{"compound": "Y2IrB6", "space_group": "Pbam", "method": "r²SCAN", "DOS at the Fermi level [per eV per atom]": 0.26}